Computed values

- AlGaSSe2 [Cc]: WC (remark: doubtful: it includes the strain energy of another functional's geometry) enthalpy of mixing ΔH_mix from the Imm2 end members Ga₂SSe₂ and Al₂SSe₂ 2.899 meV per atom
- Ag₂B₂MnO₆ [R3̄], B-site Al, 1 in 8: DFT-r2SCAN M_tot per cell 12 Bohr magnetons, largest single-site spin moment (m_max) 2.936 Bohr magnetons
- MnTa2F12 [P-1]: rVV10 ΔHf -3.18 eV/atom
- GaAl₂As₃(101̄0) surface [P6₃mc], 3.5 Å film: PBEsol+D3(BJ) valence band maximum below the vacuum level 5.50 eV
- B4PAs2Sb [Pmm2], S substituting for P, 1 in 8: r2SCAN+D3(BJ) substitution energy 1.99 eV
- Y8CP3S4 [R-3m], Cl substituting for S (site 1 of 2), 1 in 8: DFT-r2SCAN length of lattice vector a 7.849 Å, lattice parameter c 19.33 Å, average bond length at the dopant site (6 nearest neighbors) 3.082 Å, change in cell volume per atom 0.543 %
- CaNiAgGe(100) surface [P4/nmm], 3.9 Å film: DFT-HSE06 DOS near EF (about ±0.2 eV) 0.405 states/eV per atom
- Ag₂Cu₅(101̄1) surface [R3̄m], 11.5 Å film: EAM (force field) E_surf 1.21 J/m²